Calculated properties

When a C atom (bonded to 3 H and Zn) of intact adsorbed ZnMe2 on bare amorphous InGaZnO4 (coverage 0.86 per nm²) is calculated with r²SCAN ΔSCF on r²SCAN+rVV10 geometries (remark: not checked against measurements; one small patch, and a learned potential made the glass; at best metastable, as a reacted form is lower), the core-level C 1s binding-energy shift (relative to C bonded to 3 H and Zn in gaseous ZnMe2) is -0.44 eV, the initial-state part of the C 1s shift (relative to C bonded to 3 H and Zn in gaseous ZnMe2) is 0.73 eV and the final-state (screening) part of the C 1s shift (relative to C bonded to 3 H and Zn in gaseous ZnMe2) is -1.17 eV.
We ran r2SCAN on Si substituting for Al at the Σ3 (112)[1-10] symmetric tilt grain boundary in IrAl with the CsCl structure (replacing Al at the most open boundary site, coverage of one solute atom per 0.88 nm²) (remark: not checked against measurements) and found that its impurity segregation energy with respect to a substitutional lattice site in bulk IrAl (negative if bound) is -0.17 eV.
We ran scalar-relativistic MP2 on an isolated neutral Be–Si atom pair (lowest electronic state found, relative to the separated-atom limit) (remark: not checked against measurements; less sure, as one determinant describes the pair poorly) and found that its pair potential V(r) at r = 2 Å is -0.809 eV.
We ran RPBE//r²SCAN+rVV10 on the reaction O-H* + HfCl4 → O-HfCl3* + HCl (first ligand exchange) on GaAs(110), with one OH on each top Ga and one H on each top As (1.35 nm² cell) (remark: r2SCAN+rVV10 missed its lab check on barriers) and found that its activation barrier from the adsorbed state is 0.57 eV, its energy of the transition state above the separated reactants is 0.36 eV, its energy barrier of the reverse surface reaction, from adsorbed products is 0.09 eV and its overall reaction barrier, maximum energy rise from any state to a subsequent state, including product desorption is 0.57 eV.
We ran scalar-relativistic r²SCAN on an isolated neutral As–Xe atom pair (xenon projectile, arsenic target at rest, energies in the laboratory system, classical scattering by the repulsive branch of the lowest state identified) (remark: not checked against measurements) and found that its cross-section for nuclear stopping at an energy of 275 eV is 667 eV Å², its cross-section for nuclear stopping at an energy of 826 eV is 1220 eV Å², its cross-section for nuclear stopping at an energy of 2752 eV is 2230 eV Å² and its cross-section for nuclear stopping at an energy of 8257 eV is 3480 eV Å².
When an O atom (bonded to 3 In and 1 Zn; 2.37 Å from the defect) at interstitial H (charge -1; as a hydroxyl; nearest metals In at 2.7 Å, In at 2.8 Å, In at 2.9 Å, Ga at 2.9 Å and Zn at 3.1 Å) in amorphous In-Ga-Zn-O (In:Ga:Zn = 3:1:1) is calculated with LAK on r²SCAN geometries (remark: such values missed their lab check; a learned potential made the glass; it may ionize in a larger cell; metals trap two of the electrons, and in HSE06 such forms are almost never as stable as charge +1; includes a lasting rearrangement of the glass), the nuclear quadrupole coupling constant C_Q of ¹⁷O is 4.32 MHz.
When a Ga atom (neighbours O at 1.83, 1.84, 1.85 and 1.86 Å; nearest metal Ga at 3.05 Å; 2.5 Å from the defect) at interstitial H (charge +1; as a hydroxyl; nearest metals Ga at 2.3 Å, Ga at 2.4 Å, Ga at 2.5 Å, Ga at 2.5 Å and Ga at 3.1 Å) in amorphous Ga-Zn oxide (Ga:Zn = 5:1) is calculated with r²SCAN ΔSCF (remark: not checked against measurements; a learned potential made the glass; without the cell's charged background, about 0.2 eV higher per unit of positive charge), the core-electron binding energy shift ΔCEBE of Ga 2p from the Ga mean in the defect-free film is 0.36 eV.
When single Nb atom on suspended single-layer 1T-ZrS2 with one V_S in the top face (at the saddle point for penetration through the sheet) is calculated with r²SCAN+rVV10, the height above the mid-plane of the sheet is -1.48 Å, the Bader charge of Nb is 1.04 e, the Hirshfeld magnetic moment of Nb is 0.40 μB, the spin moment of the whole cell (N↑ − N↓) is 1 μB, the r_min(Nb–S) is 2.36 Å and the r_min(Nb–Zr) is 2.77 Å.
We ran PBEsol on the band of the skeletal bend at N bonded to two C and Hf (mixed with the skeletal bend at Hf bonded to three N and O; 2 modes per cell) at the reacting site after the step O-H* + Hf(NEtMe)4 → O-Hf(NEtMe)3* + HNEtMe on Si(100)-(2×1), with one OH and one H on each dimer, and every OH on the same side of the row (1.2 nm² cell) (remark: not checked against measurements; the product may have lower forms; rough, from few k-points) and found that its total in-plane IR intensity per cell (both components added) is 110 km/mol.
We ran transition-state theory on optB88-vdW//r²SCAN+rVV10 on the reaction O-H* + MoCl5 → O-MoCl4* + HCl at a full inhibitor layer of benzotriazole (bound by benzotriazole + OH* → C6H4N3* + H2O; 3.6 per nm²), less one molecule per cell, on amorphous Al2O3 film surface with an areal OH density of 7.2/nm² (1.11 nm² periodic slab, gas held at 10 Pa) (remark: not checked against measurements; from a constrained structure, not a true saddle; one patch of a glass that a learned potential made; the slab has a lower form; the true top may be higher; with estimated vibrations) and found that its log10 of the net turnover frequency in s⁻¹ at 250 °C, neglecting competing reactions is 1.6, its log10 of the net turnover frequency in s⁻¹ at 400 °C, neglecting competing reactions is 1.2 and its log10 of the net turnover frequency in s⁻¹ at 550 °C, neglecting competing reactions is 0.6.
When the gas-phase reaction TiCp(OMe)3 + HF → TiF(OMe)3 + CpH is calculated with PBE0-D3(BJ), the imaginary frequency of the transition state (absolute value) is 822 cm-1, the R_TS(F-H) for bond breaking is 1.182 Å, the R_TS(Ti-C) for bond breaking is 3.535 Å, the internuclear distance of the partially formed C-H bond in the activated complex is 1.380 Å and the internuclear distance of the partially formed Ti-F bond in the activated complex is 2.037 Å.
We ran HSE06 on an oxygen divacancy in ferroelectric orthorhombic hafnium oxide (charge-state-specific ground-state geometry) (remark: the pair may not be bound; not checked against measurements) and found that its trace of the relaxation volume tensor for q = +2, E_F at the VBM is -0.5 Å3, its defect relaxation volume in charge state +2 at E_F = E_CBM is 2.3 Å3, its formation energy shift per percent of tensile biaxial (001) strain, q = +2, at E_F = E_V is -1 meV/% and its strain coefficient of the formation energy for uniaxial stress along [100], tension positive, charge state q = +2, E_F = VBM is -8 meV/%.
We ran transition-state theory with Eckart tunneling on PW6B95-D3(BJ)//ωB97X-D3(BJ) on the gas-phase abstraction Ta((CH3)3CN)(N(CH3)2)3 + H → Ta(CH3C(CH2)(CH3)N)(N(CH3)2)3 + H2 (remark: not checked against measurements) and found that its log10 k at 100 °C (high-pressure limit, k in cm³ molecule⁻¹ s⁻¹) is -14.6, its log10 k at 200 °C (high-pressure limit, k in cm³ molecule⁻¹ s⁻¹) is -13.7, its log10 k at 300 °C (high-pressure limit, k in cm³ molecule⁻¹ s⁻¹) is -13.1 and its log10 k at 400 °C (high-pressure limit, k in cm³ molecule⁻¹ s⁻¹) is -12.6.
When a free-standing (001) nanosheet of β-Ga2O3 (C2/m) containing 6 layers of cations (indexed on a 12.2 × 3.0 × 5.8 Å cell, 2×1 cell, with 1 × (O replaced by 2 Cl) on each face per 37 Å² cell) is calculated with one-shot HSE06 on r²SCAN+rVV10 orbitals and geometries (remark: not checked against measurements; the k-mesh can miss a band edge), the EA (bulk band edge, mean of both faces) is 4.62 eV.
When Zr(NEtMe)4 adsorbed on dried amorphous SiO2, with strained, exposed Si and 1.4 free OH per nm² (molecular adsorbate, areal density 0.69 nm⁻²) is calculated with r²SCAN+rVV10 (remark: one small patch, and a learned potential made the glass; the surface is metastable, as it has a lower form; at best metastable, as a reacted form is lower in r2SCAN+rVV10), the shortest Zr-O bond length between adsorbate and surface is 2.36 Å, the shortest N-Si bond length between adsorbate and surface is 1.82 Å, the largest change in Zr-N bond length on adsorption is 0.342 Å, the largest change in C-N bond length on adsorption is 0.039 Å and the largest change in C-H bond length on adsorption is -0.012 Å.
When ferroelectric orthorhombic (Pca2_1) Hf0.25Zr0.75O2 with 1.56% uncompensated oxygen vacancies (per O site) (no applied stress, one quasirandom Zr24Hf8O63 supercell, single-domain homogeneous reversal by way of the T phase (P4_2/nmc)) is calculated with r²SCAN+rVV10, the mean anion–cation relative displacement is 0.594 Å and the mean effective charge of an anion over its switching displacement is -1.97 e.
We ran HISS on substitutional F at the O site in a-InGaZnO with In:Ga:Zn = 1:1:2 (O site, original bond lengths 1.97 Å (Zn) and 2.12, 2.17, 2.30 Å (In)) (remark: a learned potential made the glass; not checked against measurements; one site in one model; includes a lasting rearrangement of the glass) and found that its transition level ε(-/+) measured down from the CBM is 0.12 eV.
When the reaction SiCl3N(CH3)2* → SiCl2N(CH3)2* + Cl* on Si-terminated ZrSi2(021) (axes c < a < b) is calculated with harmonic transition-state theory on rev-vdW-DF2 (remark: this method missed its lab check on barriers), the log10 of the rate constant of the forward reaction in s⁻¹ at 200 °C is 7.9, the log10 of the rate constant of the forward reaction in s⁻¹ at 300 °C is 8.6, the log10 of the rate constant of the forward reaction in s⁻¹ at 400 °C is 9.2, the log10 of the reverse rate constant in s⁻¹ at 300 °C, per site at unit coverages is -3.8 and the log10 of the reaction probability per incident gas molecule at 300 °C is -3.4.
When Al(CH3)3Br_ads + MoO2Br_ads → Al(CH3)2Br_ads + MoO2(CH3)Br_ads over Mo(321) is calculated with harmonic transition-state theory on rev-vdW-DF2 (remark: this method missed its lab check on barriers; the program warned about an electronic state; close to its periodic image, so may depend on the cell's size; the path may rise further; only an estimate, as no saddle converged; further bonds break past the saddle), the log10 of the forward rate constant in site⁻¹ s⁻¹ at 200 °C and unit coverages is 8.4, the log10 of the forward rate constant in site⁻¹ s⁻¹ at 300 °C and unit coverages is 9.1, the log10 of the forward rate constant in site⁻¹ s⁻¹ at 400 °C and unit coverages is 9.6 and the log10 of the reverse rate constant in s⁻¹ at 300 °C, per site at unit coverages is 2.9.
We ran r2SCAN on an In atom (neighbours O at 2.04, 2.08, 2.15, 2.19 and 2.38 Å; nearest metal Ga at 3.11 Å; 4.35 Å from the defect) at an O vacancy (charge +1; the missing O was bonded to 1 In and 2 Ga; nearest metals Ga at 1.8 Å, Ga at 1.9 Å, In at 2.2 Å, Ga at 3.0 Å and Ga at 3.2 Å) in amorphous In-Ga-Zn-O (In:Ga:Zn = 1:4:1) (remark: a learned potential made the glass; this form is never the stable one in HSE06) and found that its integrated s spin density within the atom's PAW sphere is 0.002 electrons, its p-electron spin moment of the atom within its PAW sphere is 0.000 electrons and its d-orbital spin population in the atom's PAW sphere is 0.000 electrons.
When RuO4 adsorbed on a full inhibitor layer of trichloro(propyl)silane (bound by Si(nPr)Cl3 → SiC3H7Cl* + 2 Cl*; 1.3 per nm²) on clean ruthenium (0001) surface (A = 1.57 nm² per cell) is calculated with r²SCAN+rVV10 (remark: not checked against measurements), the molecular ΔE_ads (negative for binding) is -4.70 eV.
We ran r2SCAN on a Ti-site vacancy in rutile titanium dioxide (charge -4, atom: O with 2 Ti at 1.82 Å, 2.1 Å from the defect) and found that its ground-state Bader charge of O is -1.00 e and its Bader charge difference Δq of O (defective minus pristine crystal) is 0.17 e.
We ran r2SCAN on an O atom (of a hydroxyl; neighbours Ga at 1.86 Å (which has 4 O), In at 2.09 Å (6 O); H at 1.034 Å; 1.03 Å from the defect) at interstitial H (charge +1; as a hydroxyl; nearest metals Ga at 2.5 Å, Ga at 2.5 Å, In at 2.6 Å, Ga at 2.7 Å and In at 3.1 Å) in amorphous In-Ga-Zn-O (In:Ga:Zn = 2:2:1) (remark: not checked against measurements; a learned potential made the glass; without the cell's charged background, about 0.2 eV higher per unit of positive charge; with the core hole its sign may differ) and found that its initial-state O 1s core-level binding energy shift relative to the O average in the defect-free film is 0.42 eV and its ΔE_B(O 1s, initial state) with respect to the same site in the defect-free cell is 0.21 eV.
When the reaction SiCl3* → SiCl2* + Cl* on Si-terminated Mo3Si(110) is calculated with rev-vdW-DF2, the r(Si···Cl) of the scissile bond in the transition structure is 3.01 Å, the abs(ν_imag) at the TS, rigid slab is 91 cm-1, the net QTAIM charge on the adsorbate in the transition state is -0.66 e and the change in forward activation energy on including zero-point energy is -0.02 eV.
When Al(CH3)I(a) → AlI(a) + CH3(a), Al3Sc(111), Al/Sc termination is calculated with RPBE//rev-vdW-DF2 (remark: this method puts whole depositions too far uphill), the surface reaction energy ΔE, each adsorbate in its own cell is 0.35 eV.
When oxygen interstitial close to the amorphous Al2O3/amorphous InGaZnO4 interface (d = 2.3 Å from interface 1 into a-InGaZnO4, bonding: 2 O (q = +2), 2 Ga + 1 Zn (q = -2)) is calculated with HSE06 (remark: one site in one model; a metastable level; includes a wider rearrangement of the stack; this method missed its lab check), the (+2/+1) charge transition level above the VBM of amorphous InGaZnO4 is 1.05 eV, the depth of the (+2/+1) defect level below the conduction band edge of amorphous InGaZnO4 is 1.57 eV, the (+2/+1) charge transition level above the VBM of amorphous Al2O3 is 0.64 eV and the depth of the (+2/+1) defect level below the conduction band edge of amorphous Al2O3 is 4.80 eV.
We ran ωB97M-V//ωB97X-D3(BJ) on the gas-phase dissociation MoCl5(NHMe2)⁺ → MoCl4(NHMe2)⁺ + Cl (remark: not checked against measurements; far from the other functionals; a ground state's spin is unsure) and found that its energy of dissociation at 0 K is 1.07 eV.
When Ca replacing Zr in monoclinic zirconia [P21/c, #14] (N↑ − N↓ equivalent to 1 μB at q = -1 and 0 μB at q = -2) is calculated with HISS (remark: one charge is never the lowest (negative U); this method missed its lab check), the transition level ε(2-/-) measured from the VBM is 1.45 eV and the transition level ε(2-/-) measured down from the CBM is 4.69 eV.
We ran optB88-vdW//rev-vdW-DF2 on the reaction Rh(acac)(CO)2* → Rh(CH3C(O)CC(CH3)O)(CO)2* + H* on Al/Rh-terminated RhAl(110) (acac: acetylacetonate) (remark: this method puts whole depositions too far uphill) and found that its surface reaction energy ΔE, each adsorbate in its own cell is -0.42 eV.
We ran ωB97M-V//ωB97X-D3(BJ) on the gas-phase dissociation SbH2(SMe)⁻ → SbH(SMe) + H⁻ (remark: not checked against measurements) and found that its energy of dissociation at 0 K is 2.18 eV.
When gaseous InMe(OMe) (name: methoxo(methyl)indium) is calculated with ωB97X-D3(BJ), the zero-point vibrational energy (ZPVE) is 2.067 eV.
When the gas-phase dissociative electron attachment e⁻ + Ta(NtBu)F3 → Ta(NtBu)F2⁻ + F is calculated with r²SCAN-D4//ωB97X-D3(BJ) (remark: not checked against measurements), the thermochemical onset at 0 K is 5.28 eV.